Computed values

| formula | case | functional | remark | minimum energy thermochemically required for the reaction at 0 K [eV] |
|---|---|---|---|---|
| gas-phase dissociative ionization e⁻ + GaMe2(NHtBu) → GaMe(NHtBu) + CH3⁺ + 2 e⁻ | - | ωB97M-V//ωB97X-D3(BJ) | not checked against measurements | 13.00 |
| gas-phase dissociative electron attachment e⁻ + SnH3(SiMe3) → SnH3⁻ + SiMe3 | - | PBE0-D3(BJ)//ωB97X-D3(BJ) | not checked against measurements | 1.05 |
| gas-phase dissociative ionization e⁻ + MoOCl(OiPr) → MoOCl⁺ + OiPr + 2 e⁻ | - | ωB97M-V//ωB97X-D3(BJ) | not checked against measurements | 12.45 |
| gas-phase dissociative ionization e⁻ + Ga(vinyl)2 → Ga(vinyl)⁺ + C2H3 + 2 e⁻ | - | CCSD(T)//ωB97X-D3(BJ) | not checked against measurements | 9.71 |
| gas-phase ion-pair formation e⁻ + AlMe(OH)2 → Al(OH)2⁺ + CH3⁻ + e⁻ | - | CCSD(T)//ωB97X-D3(BJ) | not checked against measurements; a structure keeps a stray imaginary mode | 10.79 |
| gas-phase dissociative electron attachment e⁻ + InEt → In⁻ + C2H5 | - | ωB97M-V//ωB97X-D3(BJ) | not checked against measurements; an atom's spin-orbit lowering may be too small | 1.69 |
| the gas-phase dissociative ionization e⁻ + CrF → Cr + F⁺ + 2 e⁻ | - | CCSD(T)//ωB97X-D3(BJ) | not checked against measurements | 22.36 |
| dissociative electron ionisation of an isolated NbCl5(PH3) molecule into NbCl5⁺, neutral PH3 and 2 outgoing electrons | - | r2SCAN-D4//ωB97X-D3(BJ) | not checked against measurements | 10.53 |
| gas-phase EI fragmentation TaCl4(OSiH3) + e⁻ → [SiH3O]⁺ (rearrangement ion) + TaCl4 + 2e⁻ | - | r2SCAN-D4//ωB97X-D3(BJ) | not checked against measurements | 11.06 |
| gas-phase dissociative ionization e⁻ + Ga(EtCp)Me2 → Ga(EtCp)Me + CH3⁺ + 2 e⁻ | - | B2GP-PLYP-D3(BJ)//ωB97X-D3(BJ) | not checked against measurements | 12.89 |
| CHF2CH2CF2⁻ + F dissociation channel of electron attachment to an isolated CF3CH2CHF2 molecule | parent molecule: 1,1,1,3,3-pentafluoropropane | r2SCAN-D4//ωB97X-D3(BJ) | not checked against measurements | 4.22 |
| the gas-phase dissociative ionization e⁻ + CCl → C⁺ + Cl + 2 e⁻ | - | r2SCAN-D4//ωB97X-D3(BJ) | not checked against measurements | 15.97 |
| gas-phase dissociative electron attachment e⁻ + Nb(OEt)5 → Nb(OEt)4 + OEt⁻ | - | r2SCAN-D4//ωB97X-D3(BJ) | not checked against measurements | 2.34 |
| gas-phase dissociative ionization e⁻ + SbH2Ph → SbHPh + H⁺ + 2 e⁻ | - | B2GP-PLYP-D3(BJ)//ωB97X-D3(BJ) | not checked against measurements | 16.24 |
| SbO2⁻ + F dissociation channel of electron attachment to an isolated SbO2F molecule | - | ωB97M-V//ωB97X-D3(BJ) | not checked against measurements | 0.09 |
| the gas-phase dissociative electron attachment e⁻ + CH3CHF2 → CH3CHF + F⁻ | parent molecule: 1,1-difluoroethane | PBE0-D3(BJ)//ωB97X-D3(BJ) | not checked against measurements | 1.80 |
| gas-phase ion-pair process e⁻ + YH2(OH) → YH2⁺ + OH⁻ + e⁻ | - | r2SCAN-D4//ωB97X-D3(BJ) | not checked against measurements | 10.06 |
| electron-impact fragmentation of GeF4(OH2) gas into the anion GeF4⁻ and the cation H2O⁺ | - | B2GP-PLYP-D3(BJ)//ωB97X-D3(BJ) | not checked against measurements | 11.37 |
| electron-impact ion-pair formation from gas-phase Sc(SH) giving Sc⁺ + SH⁻ | - | CCSD(T)//ωB97X-D3(BJ) | not checked against measurements; a ground state's spin is unsure | 7.49 |
| gas-phase ion-pair formation e⁻ + CoCl2(py) → CoCl(py)⁺ + Cl⁻ + e⁻ | py: pyridine | PBE0-D3(BJ)//ωB97X-D3(BJ) | not checked against measurements | 7.05 |
| gas-phase dissociative electron attachment e⁻ + GaMe(NMe2)2 → Ga(NMe2)2⁻ + CH3 | - | ωB97M-V//ωB97X-D3(BJ) | not checked against measurements | 1.63 |
| gas-phase dissociative ionization e⁻ + SnMe3F → SnMe3 + F⁺ + 2 e⁻ | - | PBE0-D3(BJ)//ωB97X-D3(BJ) | not checked against measurements | 22.61 |
| gas-phase dissociative ionization e⁻ + ZnHMe → ZnMe⁺ + H + 2 e⁻ | - | CCSD(T)//ωB97X-D3(BJ) | not checked against measurements | 10.64 |
| gas-phase dissociative electron attachment e⁻ + NMe3 → NMe2⁻ + CH3 | parent molecule: trimethylamine | ωB97M-V//ωB97X-D3(BJ) | not checked against measurements | 2.82 |